Calculated properties

[HSE06 hybrid DFT] single Cl adatom on a freestanding 1T-ZrSe2 monolayer (remark: such sites, shapes and spins missed their lab check): Bader charge on Cl (q = -1) = -0.63 e
[vdW-DF2] HfI4 adsorbate on a clean RuAl(110) substrate, molecular adsorbate, areal density 1.00 nm⁻² (remark: partly dissociated, with a bond stretched by over 18%): shortest bond from adsorbate Hf to surface Ru = 2.62 angstrom
[ωB97M(2)//PBE0-D3(BJ)] gas-phase reaction Al(CH3CH(CH2)CH3)2Cp → AlH(CH3CH(CH2)CH3)Cp + CH3C(CH2)CH3 (remark: the same calculation in ωB97M-V missed its lab check on main-group barriers): enthalpy of activation at 298 K for a single step = 138.7 kJ/mol
[LAK with a full core hole on r2SCAN geometries] amorphous InGaZnO4 (cooled at 3 K/ps), O atom (of those within 4 Å) whose 1s level changes most at an O vacancy (charge +2) (remark: such values missed their lab check; a learned potential made the glass; some sites aren't minima in HSE06; some sites include a lasting rearrangement of the glass): shift of the intensity-weighted mean energy of the oxygen K-edge absorption from the same atom's defect-free value, averaged across 16 sites = -0.09 eV, ΔE_centroid (O K-edge XAS, same atom with defect minus without, min over 16 sites) = -0.56 eV, shift in the centre of gravity of the O K-edge absorption with respect to the same atom in the absence of the defect, maximum across 16 sites = 0.20 eV, standard deviation (1σ) of the O K-edge absorption centroid shift over 16 sites = 0.22 eV